Simulation summary

We ran MACE-MPA-0 (machine-learned potential) on intermetallic TaTiW2 (P4/mmm) and found that its lowest optical phonon at the zone centre (negative if imaginary) is 105.9 cm⁻¹.

We ran MACE-MPA-0 (machine-learned potential) on the zirconium molybdenum nitride ZrMoN2 (P-6m2) (remark: doubtful: it relaxed to a cell whose proportions differ from the given one's by over 8%) and found that its elastic constant C44 is 116.2 GPa, its Poisson's ratio (Hill average) is 0.324, its longitudinal speed of sound in a polycrystal is 6.526 km/s, its transverse speed of sound in a polycrystal is 3.332 km/s and its elastic Debye temperature is 497.1 K.

When intermetallic RuWMo2 (Fm-3m) is calculated with DFT (r2SCAN), the elastic constant C44 is 114.0 GPa, the Drude plasma energy (mean over directions) is 7.514 eV, the resistivity times mean free path, ρλ (mean over directions) is 5.005 10⁻¹⁶ Ω m², the Poisson's ratio (Hill average) is 0.347, the longitudinal speed of sound in a polycrystal is 5.708 km/s and the transverse speed of sound in a polycrystal is 2.766 km/s.

When ordered Zn0.25Cd0.75Te (P-43m) is calculated with DFT (PBEsol), the bulk modulus is 44 GPa.